DFT results

When CrNi2Te4 (C2/m) is calculated with DFT-r2SCAN (remark: doubtful: it includes the strain energy of another functional's geometry), the ΔEf is -0.21 eV atom⁻¹.
When Nb3WAl2B2 (P3m1) is calculated with PET-OMat-S (machine-learned potential), the ΔEf is -0.36 eV atom⁻¹.
We ran N12 on C2N2Te4 (P21/c) (remark: doubtful: it includes the strain energy of another functional's geometry) and found that its ΔEf is 0.46 eV atom⁻¹.
When iron germanide (Fe5Ge3) (I4/mcm) is calculated with BEEF-vdW (remark: doubtful: it includes the strain energy of another functional's geometry), the ΔEf is -0.01 eV atom⁻¹.
When Ga2Al2NAs3 (P3m1) is calculated with DFT-HSE06 (remark: doubtful: it includes the strain energy of another functional's geometry), the ΔEf is -0.39 eV atom⁻¹.
We ran WC on Zn2Sc3AlO8 (R-3m) (remark: doubtful: it includes the strain energy of another functional's geometry) and found that its ΔEf is -2.88 eV atom⁻¹.
We ran DFT-PBEsol on Zr6GaSi (P-6m2) and found that its ΔEf is -0.39 eV atom⁻¹.
When InGa2TeSe2 (P3m1) is calculated with DFT (LDA) (remark: doubtful: it includes the strain energy of another functional's geometry), the ΔEf is -0.42 eV atom⁻¹.
When C9H4IN3S2 (P21/c) is calculated with DFT (LDA) (remark: doubtful: it includes the strain energy of another functional's geometry), the ΔEf is 0.10 eV atom⁻¹.
When HfGe2 (P6/mmm) is calculated with DFT-PBEsol, the ΔEf is -0.03 eV atom⁻¹.
When ZrPdCuIn intermetallic (F-43m) is calculated with DFT-r2SCAN, the ΔEf is -0.54 eV atom⁻¹.
When Ti2CrCN2 (Fmm2) is calculated with DFT-HSE06, the ΔEf is -1.22 eV atom⁻¹.
When Ga5As2P3 (I-4m2) is calculated with DFT (LDA) (remark: doubtful: it includes the strain energy of another functional's geometry), the ΔEf is -0.36 eV atom⁻¹.
When YGaCu2O2Se2 (P4mm) is calculated with WC (remark: doubtful: it includes the strain energy of another functional's geometry), the ΔEf is -1.32 eV atom⁻¹.
We ran r2SCAN+D3(BJ) on titanium sulfide (TiS2) (Pa-3) and found that its ΔEf is -1.27 eV atom⁻¹. Measurements on TiS2 (P-3m1) find a formation enthalpy of -400.8 kJ/mol (298.15 K).
When Fe2NiPb intermetallic (P4/mmm) is calculated with DFT-r2SCAN, the ΔEf is 0.30 eV atom⁻¹.